Simulation summary

Ga1 In1 O4 Zn1 [P2/m, no. 10], Ga(Zn)-v(Zn) complex, Ga and Zn ordered in rows, charge 0, spin 1/2, about Cs symmetry, nucleus: In with 6 O at 2.14 to 2.22 Å, 3.98 Å from the atom with the most spin | HSE06 (remark: this charge is never the stable one) | C_Q(¹¹⁵In) 155 MHz | asymmetry parameter η 0.60 | local spin population from Voronoi analysis 0.000 electrons
bixbyite In2O3 [Ia-3, no. 206], Zn(In) center, charge 0, spin 1/2, on the In site with 6 O at a mean 2.19 Å, about C2 symmetry, nucleus: In with 6 O at 2.17 to 2.22 Å, 2.22 Å from the atom with the most spin, mean of 2 alike | r2SCAN on HSE06 geometries (remark: a lower, rearranged state exists) | C_Q(¹¹⁵In) 142 MHz | local spin population from Voronoi analysis -0.003 electrons